First-principles data

anatase TiO2(001) hydroxylated to 4.7 terminal OH groups/nm², surface O atom (bonded to Ti, and to Ti of the adsorbate; 0.1 Å below the adsorbate-free surface's top heavy atom; one of 2 alike) beside the adsorbed product of the step O-H* + O-Ti(NEt2)3* → (O)2Ti(NEt2)2* + HNEt2 (earlier: Ti(NEt2)4 binds at O-H and loses NEt2 as HNEt2), coverage 0.78 per nm²
functional: r2SCAN ΔSCF on r2SCAN+rVV10 geometries
remark: its lab check passed, but had no case like this; the real surface's full reconstruction is left out; the product may have lower forms
binding energy E_b of the oxygen 1s level with respect to the vacuum level of the surface without adsorbates (calibrated to one measured line): 535.69 eV
O 1s BE shift from the substrate signal: 0.04 eV
ΔBE_initial(O 1s) vs. substrate peak: -0.20 eV
final-state contribution to the O 1s core-level shift relative to the substrate peak: 0.24 eV

rhodium silicide (RhSi) (P213, No. 198), B20 structure, in tension along [111], other stresses relaxed
functional: RPBE
remark: the same calculation in r2SCAN missed its lab check
ideal tensile strength (ITS, first local maximum in true stress): 17.7 GPa

perovskite (SrHfO3)_8 cell with La occupying 1 and Na occupying 1 of the Sr positions, lowest arrangement found, stress-free, space group Pm, pseudocubic axes a ≤ b ≤ c
functional: DFT (LDA)
remark: not checked against measurements; includes local shifts around the defects
mean Hf polar displacement along the a axis: 0.000 Å
site-averaged Hf polar displacement δ_b: 0.010 Å
mean Hf polar displacement ⟨u_c⟩: 0.023 Å
ionic polarisation (point-charge model, formal valences): 5.7 μC cm⁻²

bilayer of GaSe-type GaInS2 (S-In-Ga-S from the bottom) on GaSe-type GaInS2 (S-Ga-In-S from the bottom) in AbbA AccA stacking, sites lettered from the bottom, anions in capitals
functional: optB86b-vdW
remark: not checked against measurements
energy vs. the AbbA BaaB stacking: 70.83 meV per unit cell
perpendicular distance between facing atomic planes of neighbouring layers: 3.615 Å

the gas-phase protolysis VCl4 + H2O2 → V(OOH)Cl3 + HCl
functional: ωB97X-D3(BJ)
S(TS) − S(separated reactants) at 298 K and 1 bar on the doublet spin surface: -166.9 J/(mol K)
ZPE(TS) − ΣZPE(isolated reactants) for the doublet path: -5.6 kJ mol⁻¹

substitutional B at the Si site near the interface between SiO2 and the polar faces of 4H-SiC, 1.5 Å into the amorphous SiO2 from interface 2, the C face, (000-1), of 4H-SiC against SiO2, at a site bonded to 1 C + 3 O, Fermi level at the VBM of 4H-SiC, against α-rhombohedral B and Si
functional: HISS
remark: one site in one model; not checked against measurements
E_f (q = +1): 1.94 eV
E_f (q = 0): 2.38 eV
E_f (q = -1): 3.92 eV

amorphous SiO2 (4.1 OH/nm²), etch step (*O)SiF3 + HF(g) + NH3(g) → *OH + NH3(g) + SiF4(g) (HF breaking the last Si-O back bond, with NH3 as the proton's relay; once the site has reacted with 2 HF), at a site where one Si atom starts bonded to F at 1.57, F at 1.57, F at 1.57, O at 1.59 Å, 1.45 nm² cell
functional: HSE06-D3(BJ)//r2SCAN+rVV10
remark: r2SCAN+rVV10 missed its lab check on barriers; a higher saddle may lie on the way; a lower path may exist; one patch of a glass that a learned potential made; one site of one small amorphous model; the saddle covers only a later part of the step; the saddle covers only part of the step; the saddle may be that of another motion; the surface is metastable, as it has a lower form
reverse barrier from the adsorbed products: 0.13 eV

Br/Al(110) at a coverage of 2.2 atoms/nm², recoil ejection of Br from the surface, kick along the outward normal to the Br atom, which has 1 Br-Al bond to the surface and is outermost, 0.90 nm² cell at 0 K
functional: r2SCAN molecular dynamics
remark: not checked against measurements
estimated final outward KE of escaped BrAl following a recoil of 3.346 eV: 0.02 eV
estimated final outward KE of escaped BrAl following a recoil of 4.311 eV: 0.61 eV
estimated final outward KE of escaped BrAl following a recoil of 4.959 eV: 0.97 eV

lone Ti adatom at a square-microfaceted A step on Co(0001)
functional: r2SCAN+rVV10
remark: this method missed its lab check on metal adatoms
E_ads at the step foot (vs. free atom, negative = bound): -5.410 eV

Si–O bond cleavage in Si(OH)2F-OSiH3 (a cluster model of SiO2) by F⁻ in aqueous solution, 6 further explicit waters, etchant at 1 mol/L, associative path
functional: ωB97M-V/SMD//B3LYP-D4
remark: this method missed its lab check
maximum Gibbs energy rise from the reactants or any minimum to a later transition state at 25 °C: 62.8 kJ mol⁻¹
log10 k (Eyring, per bond, k in s⁻¹, 25 °C, 1 M etchant): 1.8
log10 of the dilute-limit bimolecular TST rate constant per bond in M⁻¹ s⁻¹ at 25 °C: 2.9

zinc blende CdTe (F-43m, No. 216), hydrogen at an interstitial site (H_i), net spin 1 μB at charge 0 and 0 μB at charge -1
functional: HISS
remark: one charge is never the lowest (negative U)
generalized coordinate change ΔQ, charge states 0/-1: 17.32 amu^½ Å
peak atomic displacement for the 0/-1 charge-state pair: 2.52 Å

intermediate 2 for OH⁻/N(CH3)4⁺ cleavage of the Ge–Si bond in Ge(OH)3–SiH3, a cluster model of SiGe, in water, 3 further explicit waters, etchant at 1 mol/L, its parts already together, associative path; at this point: with the bond broken and a new group on the center
functional: ωB97M-V/SMD//B3LYP-D4
intrinsic atomic orbital (IAO) charge on the Ge center: 1.77 e
IAO partial charge of the leaving silicon atom: -0.27 e

a-InZnO (In:Zn = 1:2), In atom (bonded to 5 O at 2.10 to 2.26 Å), defect-free, quenched sample 6
functional: DFT-r2SCAN
remark: such values missed their lab check, which had only other elements; a learned potential made the glass
quadrupole coupling constant C_Q of ¹¹⁵In: -180 MHz
EFG tensor asymmetry: 0.49

RuO4 adsorbed on the Al-terminated RuAl(100) surface pre-covered by 16.7 H nm⁻², 1.07 nm² cell
functional: RPBE//rev-vdW-DF2
remark: the same calculation in rev-vdW-DF2 missed its lab check on clean surfaces; the surface itself rearranges; the layer rearranges into a higher form than its reference, and a lower one may exist
adsorption energy ΔE_ads (exothermic negative): -5.32 eV
adsorption energy penalty vs. the clean surface (positive = weaker binding): 0.91 eV

the reaction MoO(PhEt)* → Mo(PhEt)* + O* on Mo(321) precovered with 13.2 O per nm², 1.67 nm² cell, PhEt: ethylbenzene
functional: harmonic transition-state theory on r2SCAN+rVV10//rev-vdW-DF2
remark: the same calculation in rev-vdW-DF2 missed its lab check on clean surfaces' barriers; the layer has a lower arrangement that the search missed; the barrier may be too high, as the path starts above the reactants' lowest state; may be too fast, as any rise to the separated fragments isn't counted
log10 k_f(200 °C) in s⁻¹: -8.1
log10 k_f(300 °C) in s⁻¹: -4.4
log10 k_f(400 °C) in s⁻¹: -1.8

an extra Co atom in amorphous Hf2Si2O5N2, mean over cells' lowest sites
functional: DFT-r2SCAN
remark: not checked against measurements; a learned potential made the glass; charge or spin leaves the guest in some cells
transition level ε(+2/+3) measured from the VBM: 0.05 eV